First-principles data

Crystal	Space group	System	Method	Result
TlY2GaS4	R-3m	-	DFT-HSE06	volume 25.1 Å³/atom
Sr2Cd3O5	R3m	start: r²SCAN	GW (G₀W₀@r²SCAN)	computed band gap 2.16 eV
ThTi₂O₆	#162	-	DFT-HSE06	electronic permittivity 4.71; lowest optical vibration at Γ 58 cm⁻¹; highest vibration at Γ, with the longitudinal shift 771 cm⁻¹
CsNb₃AsTe₂	#11	-	a learned potential, which relaxed it where DFT didn't	volume, as a learned potential alone relaxes it 29.24 Å³ per atom; formation energy, as a learned potential alone relaxes it -0.604 eV per atom; energy above rivals, as a learned potential alone relaxes it 160 meV per atom